Calculated properties

Q: What does PBEsol give for interstitial N diffusion along the (131) twin boundary in C54-type TiSi₂ (axis convention a < b < c (shortest to longest)) (remark: not checked against measurements)?
A: The defect formation energy at the boundary minus that of the same defect in bulk TiSi₂ is -1.10 eV.